First-principles data

Q: What does r²SCAN give for triclinic Bi15SbO24(10-1) surface (space group P1, no. 1)?
A: The surface energy per unit area is 0.2 J m-2.

Q: What does r²SCAN give for cubic Sc3ReO(110) surface (space group Pm-3m, no. 221)?
A: The surface energy per unit area is 1.3 J m-2.

Q: What does RPBE give for CuAu II(1110) surface?
A: The ΔE_H (RPBE) is 0.05 eV, the OH adsorption energy (RPBE) is 0.56 eV and the RPBE adsorption energy difference ΔE_H − ΔE_OH is -0.50 eV.

Task: estimate the the study of a defect (r2SCAN, against HSE06's band edges) result for interstitial Li (Li_i) in orthorhombic TaNbO5 (space group Pnma, no. 62).
Answer: ΔEf of the defect at midgap under optimal growth conditions for its formation -1.02 eV and midgap interstitial formation energy E_form relative to the elemental phase -3.46 eV

Task: estimate the HSE result for rhombohedral GaSiTe (space group R-3m, no. 166).
Answer: V/N 28 Å^3/atom

Q: What does GGA-PBEsol give for rhombohedral ordered Zr0.5Ti0.5N (space group R-3m, no. 166)?
A: The net magnetization is 0.0 Bohr magnetons per atom.

Task: estimate the r2SCAN+rVV10 result for monoclinic IrBi2(11-1) surface (space group P21/c, no. 14).
Answer: surface energy per unit area 1.1 J m-2

Task: estimate the r²SCAN result for monoclinic Mg2Al7 (space group C2/m, no. 12).
Answer: mean energy for a set of vacant lattice sites 0.74 eV